Calculated properties

crystal; system; theory; remark; result
fourth intermediate in the aqueous cleavage of the Si-N bond of Si(NH2)2(OH)-NHSiH3 (a cluster model of silicon nitride) by HF2⁻ with NH4⁺; "3 further explicit waters, etchant at 1 mol/L, its parts already together, associative path; at this point: adduct"; ωB97M-V/SMD//B3LYP-D4; -; "Wiberg bond index of the Si–N bond to the leaving group 0.47; IAO partial charge of the central Si 1.85 e; IAO charge on the leaving N -0.98 e"
Si-I; substitutional aluminum impurity paired with iron in an interstitial position (Al(Si)–Feᵢ), charge +1, spin 2, about Cs symmetry, nucleus: Si with 4 Si at 2.34 to 2.41 Å and 1 Fe at 2.47 Å, 2.47 Å from the atom with the most spin, mean of 2 alike; r²SCAN on HSE06 geometries; the isotropic part lacks core polarization; "A_iso(²⁹Si) 0.21 MHz; silicon-29 dipolar hyperfine coupling constant (A∥ − A_iso)/2 1.15 MHz"
gas-phase dissociative electron attachment e⁻ + InMe2(CH2SiMe3) → InMe2⁻ + CH2SiMe3; -; PBE0-D3(BJ)//ωB97X-D3(BJ); not checked against measurements; thermochemical threshold Eth(0 K) 1.51 eV
reaction Ir(acac)3* → Ir(CH3C(O)CC(CH3)O)(acac)2* + H* on Ir(111) precovered with 1.2 acac per nm²; 1.61 nm² cell, acac: acetylacetonate; optB88-vdW//rev-vdW-DF2; "the same calculation in rev-vdW-DF2 missed its lab check on clean surfaces' barriers; any barrier to entering the layer is left out"; Ea,app (from the gas-phase reactant) -1.47 eV
one Sn dopant at a first-layer Rh lattice site of the Rh(110) slab; -; BEEF-vdW on rescaled rev-vdW-DF2 geometries; "the same calculation in rev-vdW-DF2 missed its lab check on pure metals; reference state: run without spin, though it may be magnetic"; energy of the impurity at this site relative to the same kind of site 5.2 Å deep (negative means more stable here) -1.51 eV
N_O in a-InGaZnO₄; O site originally coordinated by two Ga (1.88, 1.96 Å), one Zn (2.08 Å) and one In (2.28 Å); HSE06 hybrid DFT; "a learned potential made the glass; not checked against measurements, and a related check on crystals missed; a single hole may be bound too weakly; one site in one model"; effective two-electron correlation energy (U_eff) -0.77 eV
gaseous TiCpBr2⁻; triplet, anion of: dibromo(cyclopentadienyl)titanium; ωB97X-D3(BJ); -; "shortest Ti–C bond length (central atom to ligand) 2.338 Å; longest Ti(center)–C(ligand) distance 2.397 Å; Ti–Br interatomic distance (central atom to ligand) 2.535 Å; Br–Ti–Br interatomic angle 110 °; bromine–titanium–cyclopentadienyl angle 125 °"
diffusion of the Si vacancy in bulk B20 CoSi; -; RPBE+D4; "the same calculation in r2SCAN missed its lab check; not relaxed in its magnetic state"; energy barrier for migration 1.17 eV